DFT results

At the r2SCAN+rVV10 level, Tl4PbTe3 (#140) shows a theoretical density of 9.04 g/cm^3, an energy relative to the most stable decomposition products of -27 meV per atom and an E_coh per atom of 2.90 eV/atom. As measured, Tl4PbTe3 (I4/mcm) has a density of 9.07 g/cm³ (tetragonal, experimental density).
At the r²SCAN level, Mn4NbS8 (Cm) shows a theoretical density of 3.68 g/cm^3, an energy relative to the most stable decomposition products of 59 meV per atom and an E_coh per atom of 4.24 eV/atom.
According to r²SCAN, RaMn2ThO6 (#26) has a theoretical density of 8.78 g/cm^3, an energy relative to the most stable decomposition products of 66 meV per atom, an E_coh per atom of 5.95 eV/atom and a D(EF) of 0.11 per eV per atom.
At the r²SCAN level, Pd3Pb2S2 (#166) shows a theoretical density of 9.03 g/cm^3, an energy relative to the most stable decomposition products of 9 meV per atom and a D(EF) of 0.26 per eV per atom. As measured, Pd3Pb2S2 (laflammeite, monoclinic) has a density of 9.41 g/cm³ (natural mineral, calculated from X-ray cell).
At the r2SCAN+rVV10 level, SmBiPo (#62) shows a theoretical density of 9.95 g/cm^3 and an energy relative to the most stable decomposition products of 9 meV per atom.
At the r2SCAN+rVV10 level, Rb2OsO4 (#139) shows a theoretical density of 6.64 g/cm^3, an energy relative to the most stable decomposition products of 25 meV per atom, an E_coh per atom of 4.60 eV/atom and a D(EF) of 0.35 per eV per atom.
At the r²SCAN level, Li8Sb2O7 (#8) shows a theoretical density of 3.45 g/cm^3, an energy relative to the most stable decomposition products of 71 meV per atom and an E_coh per atom of 4.07 eV/atom.
At the r²SCAN level, VWN2 (#57) shows a theoretical density of 11.11 g/cm^3, an energy relative to the most stable decomposition products of 120 meV per atom and an E_coh per atom of 6.35 eV/atom.
At the r2SCAN+U level, Zn2V3F13 (#166) shows a theoretical density of 2.02 g/cm^3 and an energy relative to the most stable decomposition products of 83 meV per atom.
According to GGA-PBE, Sc3AlO6 (#148) has a theoretical density of 3.81 g/cm^3, an energy relative to the most stable decomposition products of -3 meV per atom and an E_coh per atom of 6.86 eV/atom.
At the GGA-PBE level, BiVO4 (#63) shows a theoretical density of 5.36 g/cm^3, an energy relative to the most stable decomposition products of 29 meV per atom and an E_coh per atom of 5.35 eV/atom. When BiVO4 (pucherite, Pbcn) is measured, the density is 6.57 g/cm³ (calculated from X-ray cell).
According to r2SCAN+rVV10, Ca2Yb2Sb2O (#139) has a theoretical density of 6.61 g/cm^3, an E_coh per atom of 4.31 eV/atom and a D(EF) of 0.123 per eV per atom.